Computed values

| Compound | Symmetry | Functional | Result |
|---|---|---|---|
| Hf3AgN | #63 | r2SCAN | interband ε2 (0.5 eV) 34; interband ε2 (0.75 eV) 24; interband ε2 (1 eV) 28; interband ε2 (1.25 eV) 23; interband ε2 (1.5 eV) 19; interband ε2 (2 eV) 19 |
| Y8Co5 | P21/c | r2SCAN | mean Bader charge (Y) 1.19 e; mean Bader charge (Co) -1.90 e |
| C10H10N2 | #43 | r2SCAN+rVV10 | energy above hull 147 meV/atom; cohesive energy 5.05 eV/atom; density 1.35 g/cm³ |
| Y6Zn2Sb | #71 | r2SCAN | mean Bader basin volume (Y) 23.0 Å³; mean Bader basin volume (Zn) 31.8 Å³; mean Bader basin volume (Sb) 46.4 Å³ |